anti-Ruddlesden–Popper Ca4As2O [I4/mmm]
functional: HSE
calculated lowest direct band-gap energy E_dir: 2.255 eV